PBEsol on HSE06 geometries gives Mg_Hf in ferroelectric orthorhombic HfO2 (charge -1, spin 1/2, about C1 symmetry, nucleus: Hf with 7 O at 2.02 to 2.26 Å, 2.26 Å from the atom with the most spin) (remark: this charge is never the stable one; the electron may be partly the host's own) a Voronoi atomic spin population ρ of -0.009 electrons.
r2SCAN on HSE06 geometries gives a C_Si-O_C pair in 4H-SiC (4H polytype, charge +1, spin 1/2, on the hexagonal site of C and the quasi-cubic site of Si, about Cs symmetry, nucleus: Si with 4 C at 1.88 to 1.91 Å, 2.68 Å from the atom with the most spin) a Voronoi atomic spin population ρ of 0.035 electrons.